Calculated properties

Q: What does PET-OMat-S (machine-learned potential) give for the CoPdSi2(0 0 1) surface [P2_1] (9.2 Å film)?
A: The surface formation energy is 1.1 J/m^2.

Task: estimate the r2SCAN result for a neutral N vacancy (next to 4 Ta and 2 W) in Ta2W2CN3 [Cmm2] (32-atom cell).
Answer: mean density of states in a window of roughly ±0.4 eV centred on E_F 0.269 states/eV per atom

Task: estimate the PBE result for V_Al⁰ (next to 9 Al and 3 Mo) in MoAl5 [R-3c] (48-atom cell, Al-rich).
Answer: defect formation energy 1.2 eV

Q: What does GLLB-SC give for MgHgZnTe3 [Imm2]?
A: The calculated direct band gap is 1.458 eV.